Simulation summary

Hf₂TaNbN₄ (space group P3m1, trigonal), neutral Ta on the Nb site, 32-atom supercell, referenced to the pure elements by PET-OMat-S (machine-learned potential) -> defect formation energy -0.09 eV
ZrTi2N3 (space group P-3m1) by DFT (PBE) -> lattice constant a 3.095 Å, lattice constant c 7.558 Å
Zr₂Ag (space group I4/mmm, tetragonal), (001) face, thickness t = 6.0 Å by DFT (PBE) (remark: doubtful: it includes the strain energy of another functional's geometry) -> surface energy 2.21 J/m2
ScGaAlN₃ (space group P3m1, trigonal), substitutional S impurity at the N site (site 1 of 6), 16.7% S-doped by WC -> calculated widest gap near the Fermi level 1.426 eV, calculated gap between filled and empty levels 0.000 eV
Cd₃Hg₃Be₂Zn₄S₁₂ (space group Cm, monoclinic) by PET-OMat-S+D3(BJ) (machine-learned potential) -> volume 21.2 Å³/atom
Hf₄TeS₃O₂₀ (space group Pm, monoclinic) by DFT (PBE) -> energy of formation -2.18 eV/atom
ScHfCu2 (space group P4/mmm), (110) surface, 11.3 Å film by DFT (PBE) -> work function 3.71 eV
BeZnO₂ (space group I4̄2d, tetragonal), (110) face, thickness t = 6.0 Å by DFT (PBEsol) -> surface energy 1.24 J/m2